Computed values

With LAK on r²SCAN geometries, we obtain for MgZnO$_{2}$(Pmc21):Sn_Mg 12.5%, 2.6×10²¹ cm⁻³ (periodically doped ordered alloy, neutral impurities, r2SCAN cell parameters from before doping, excluding SOC) (remark: not checked against measurements; the host is distorted throughout the cell) a mean energy of the Sn p level in the conduction band (above the valence band edge) of 5.46 eV, a bottom of the Sn p level in the conduction band (above the valence band edge) of 4.99 eV, a top of the Sn p level in the conduction band (above the valence band edge) of 6.54 eV, a filling of the Sn p level in the conduction band of 0.0 % and a share on Sn of the Sn p level in the conduction band of 30 %.